DFT results

ScTe₂Sb₃Se (R3m), same cell size and shape as ScTe₂Bi₃Se; PBE+D3(BJ); mean distance to the nearest neighbour 2.924 Å; mean distance from the Sb site to its first shell of neighbours 3.376 Å
BAlAsBi (R3m), same cell size and shape as BAlAsSb; PBEsol; mean distance to the nearest neighbour 2.213 Å; mean distance from the Bi site to its 3 nearest neighbours 2.359 Å